First-principles data

Within r2SCAN meta-GGA, Ru substituting for Sc at the coincidence interface of Al3Sc(111) with Ru(0001) (most stable site, one solute atom per 0.87 nm², matched at 3:13 surface cells, rotated by 16.1°, Ru strained by 2.7% and 2.7%) (remark: an idealized interface, with no sites tried inside the Ru) is found to have a shortest Ru-Al distance from the solute of 2.57 Å, a shortest Ru-Ru distance from the solute of 2.97 Å, a Bader charge of the Ru solute of -2.72 e and a Voronoi volume of the Ru solute of 15.0 Å³.